At the DFT-HSE06 level, a neutral missing La atom in cubic Al₂LaSc in Fm3̄m (supercell of 32 atoms) shows a DOS within ~0.4 eV of E_F of 0.481 states/eV per atom.
At the optB88-vdW level, a neutral missing Cu atom in orthorhombic Ba₂CuSn₃ in Fmmm (supercell of 24 atoms) shows a DOS within ~0.4 eV of E_F of 0.464 states/eV per atom.
At the DFT (LDA) level, Sc2AsTe in P63/mmc shows a DOS within ~0.4 eV of E_F of 0.479 states/eV per atom.
At the HSE12s level, a Pt-for-Cu substitution in tetragonal CuSnTi₂ in P4/mmm (1/8 substitution) shows a DOS within ~0.4 eV of E_F of 0.727 states/eV per atom.
According to HISS, an Ir-for-Rh substitution in cubic CoHfRhSc in F4̄3m (1/8 substitution) has a DOS within ~0.4 eV of E_F of 0.277 states/eV per atom, an electron spin polarization in an energy window around E_F of 67.87 %, a net spin magnetic moment per cell of 8.141 Bohr magnetons and a maximum atom-resolved spin moment of 1.731 Bohr magnetons.
According to DFT-PBEsol, a neutral W-on-Cr antisite in CrV2WN4 in P-6m2 (32-atom cell) has a DOS within ~0.4 eV of E_F of 0.470 states/eV per atom.
According to DFT (LDA), monoclinic GeLa₂SiZn₂ in C2/m has a DOS within ~0.4 eV of E_F of 0.581 states/eV per atom.
According to r²SCAN+SOC, rhombohedral C₄NbTa₃ in R3̄m has a DOS within ~0.4 eV of E_F of 0.314 states/eV per atom.